DFT results

At the r2SCAN meta-GGA level, the Ru2WTi3 (110) surface (P4/mmm, #123) (4.3 Å thick film) shows a DOS within ~0.2 eV of EF of 0.977 states/eV per atom. According to MVS, the Ni8Sb (001) surface (I4/mmm, #139) (3.6 Å thick film) has a DOS within ~0.2 eV of EF of 1.639 states/eV per atom, a spin polarisation of the electronic states near the Fermi level of -89.51 % and a maximum spin magnetic moment on a single atom of 0.679 Bohr magnetons. According to WC, the (110) surface of VRh (P4/mmm) (21.0 Å film) has a DOS within ~0.2 eV of EF of 1.114 states/eV per atom. At the r2SCAN+SOC level, the Ir2Si (110) surface (Fm-3m, #225) (11.9 Å thick film) (remark: doubtful) shows a DOS within ~0.2 eV of EF of 0.770 states/eV per atom. At the r2SCAN+rVV10 level, the Ga4CuAg (101) surface (P4/mmm, #123) (6.8 Å thick film) shows a DOS within ~0.2 eV of EF of 0.423 states/eV per atom. At the HISS level, the AlYC (110) surface (Cmcm, #63) (9.7 Å thick film) shows a DOS within ~0.2 eV of EF of 0.362 states/eV per atom. At the r2SCAN+SOC level, the (11-20) surface of Sc4InGaN2 (P-6m2) (8.0 Å film) shows a DOS within ~0.2 eV of EF of 0.594 states/eV per atom. According to r2SCAN+SOC, the Ti5Sb (010) surface (Cmmm, #65) (13.0 Å thick film) has a DOS within ~0.2 eV of EF of 1.426 states/eV per atom. According to BLYP, the (100) surface of CaTi2Ir2 (I4/mmm) (6.3 Å film) has a DOS within ~0.2 eV of EF of 1.095 states/eV per atom. At the SOGGA level, the AlPt6Ba2P (11-20) surface (R-3m, #166) (13.1 Å thick film) shows a DOS within ~0.2 eV of EF of 0.465 states/eV per atom. According to DFT (PBEsol), the (10-11) surface of Cr8Ru5 (R-3m) (3.9 Å film) has a DOS within ~0.2 eV of EF of 1.203 states/eV per atom. According to r2SCAN meta-GGA, Pd4RhTi5 (P4/mmm, #123) has a DOS within ~0.2 eV of EF of 1.198 states/eV per atom. According to HSE12s, GaCu2Ni3 (P-3m1, #164) has a DOS within ~0.2 eV of EF of 0.255 states/eV per atom. According to r2SCAN meta-GGA, the CoRu5Sc6 (001) surface (Immm, #71) (20.0 Å thick film) has a DOS within ~0.2 eV of EF of 0.738 states/eV per atom. According to HSE06 hybrid DFT, the (110) surface of Ta3MoN4 (P2/m) (12.5 Å film) has a DOS within ~0.2 eV of EF of 0.299 states/eV per atom. At the r2SCAN meta-GGA level, GaCuMn (P-62m, #189) shows a DOS within ~0.2 eV of EF of 0.468 states/eV per atom, a spin polarisation of the electronic states near the Fermi level of -36.08 % and a maximum spin magnetic moment on a single atom of 3.777 Bohr magnetons.